Calculated properties

Q: What does r²SCAN give for a Cr_{Al} center in cubic Al3 In1 P4 in P-43m (alloy with an ordered atomic arrangement)?
A: The shortest Cr–P bond length, q = -2 is 2.43 Å and the distance of the Cr atom from the lattice site, charge -2 is 0.01 Å.